Calculations on a Hf atom (bonded to 4 N, and to 2 F of the surface) of intact adsorbed Hf(NMe2)4 on fluorinated monoclinic HfO₂(-111) with a surface F density of 18.3 × 10¹⁴ cm⁻² (coverage = 0.76/nm2) with HSE06 ΔSCF on r2SCAN+rVV10 geometries (remark: not checked against measurements; the surface is metastable, as it has a lower form; a bond of the surface opens; less sure for a transition metal in a compound) yield a ΔBE(Hf 4f7/2) vs. Hf bound to 4 N in Hf(NMe2)4(g) of 2.97 eV.